Simulation summary

N₂H₄ on O-terminated TiN(111), with a full O layer occupying the next N layer's sites, molecular adsorbate, areal density 1.08 nm⁻² by r2SCAN+rVV10 (remark: an idealized termination) -> d_min(N_ads-Ti_surf) 2.19 angstrom, largest change in N-N bond length on adsorption 0.009 angstrom, largest Δd(N-H) on adsorption 0.007 angstrom
SiMe2(NMe2)2 adsorbed on bare C54-TiSi2(001), coverage 0.64 per nm², intact by rev-vdW-DF2 (remark: the thin slab distorts; the surface is metastable, as it has a lower form) -> d_min(N_ads-Ti_surf) 2.47 angstrom
NH2 adsorbed on bare rutile TiO2(110), coverage 0.87 per nm², intact by r2SCAN+rVV10 -> d_min(N_ads-Ti_surf) 2.18 angstrom, largest Δd(N-H) on adsorption -0.006 angstrom
HNMe2 adsorbed on bare Ti(0001), coverage 0.84 per nm², intact by r2SCAN+rVV10 (remark: the slab's magnetism is unchecked; the slab's magnetism is probably much exaggerated) -> d_min(N_ads-Ti_surf) 2.29 angstrom, largest Δd(C-N) on adsorption 0.023 angstrom